DFT results

ZrSe2, sheet by HSEsol => computed band-gap energy 0.99 eV
ordered W0.5Mo0.5Se2, 2D form by HSEsol => computed band-gap energy 1.99 eV
TaRuCoAl [P4mm, no. 99], at a pressure of 2 GPa by PBE => computed band-gap energy 0.00 eV
SiO2 (silicon(IV) oxide) [C2/c, no. 15], -1.5% equibiaxial strain in (001) by HSE06 => computed band-gap energy 7.38 eV; vs experimental value: unstrained SiO2 (phase not stated): band gap = 9.0 eV (300 K)
Al8AsP3Sb4 [R3m, no. 160] by HSE06@PBE => computed band-gap energy 1.03 eV
GaAlN2 [P3m1], +1.5% biaxial strain in the (10-10) plane, other dimensions held by LAK => computed band-gap energy 3.19 eV
Li2IrS3 [C2/m, no. 12] by PBEsol => computed band-gap energy 0.00 eV
ScGaO3 [R3c, no. 161] by PW91 => computed band-gap energy 3.57 eV